r²SCAN on r²SCAN+rVV10 geometries gives a surface Si atom (bonded to 3 C, and to O of the adsorbate; 0.5 Å below the adsorbate-free surface's top heavy atom) beside adsorbed atomic O on 4H-SiC(000-1), with one H on each top C atom (coverage 1.02 per nm²) (remark: at best metastable, as a reacted form is lower; a bond of the surface opens) a Bader atomic charge q(Si) in the electronic ground state of 2.86 e and a Q_Bader of Si (final state, incl. core-hole charge) of 2.12 e.
r²SCAN on r²SCAN+rVV10 geometries gives a surface Si atom (bonded to 3 N, and to O of the adsorbate; 0.2 Å below the adsorbate-free surface's top heavy atom; one of 2 alike) beside reacted hexafluoroacetylacetone (enol) (split into C5HF6O2 (on N and Si) and H (on N)) on bare β-Si3N4(0001) (coverage 0.67 per nm²) (remark: the surface is metastable, as it has a lower form; other products may be lower) a Bader atomic charge q(Si) in the electronic ground state of 3.12 e, a Q_Bader of Si (final state, incl. core-hole charge) of 3.15 e and a range of initial-state Si 2p3/2 core-level shifts among like atoms (max − min) of 0.16 eV.